Simulation summary

Task: estimate the r2SCAN result for rhombohedral RhNaSe2 (R-3m).
Answer: effective mass of electrons 0.31 m₀

Task: estimate the PBEsol+D3(BJ) result for rhombohedral C6H12N3OP (R3m).
Answer: effective mass of electrons 1.07 m₀

Q: What does r2SCAN give for vacancy-ordered double perovskite cesium tellurium bromide (+1.5% uniaxial strain along [001])?
A: The effective mass of electrons is 0.46 m₀.

Task: estimate the PBEsol+D3(BJ) result for LiNbO3-type zinc metastannate (R3c) (+1.5% biaxial strain in the (11-20) plane).
Answer: effective mass of electrons 0.18 m₀

Task: estimate the TASK result for rhombohedral LiAlS2 (lithium aluminum disulfide) (R3m).
Answer: effective mass of electrons 0.40 m₀

Q: What does PBEsol give for monoclinic GaNbO4 (gallium niobate) (C2/m) (+1.5% biaxial strain in the (001) plane)?
A: The effective mass of electrons is 1.88 m₀.

Q: What does mBEEF give for CdGa4Sb4Se (R3m) (remark: doubtful: the gap is so narrow that the bands may be inverted)?
A: The effective mass of electrons is 0.02 m₀.

Task: estimate the r2SCAN result for monoclinic SnTa2O6 (C2/m) (-2.4% biaxial strain in the (001) plane).
Answer: effective mass of electrons 0.97 m₀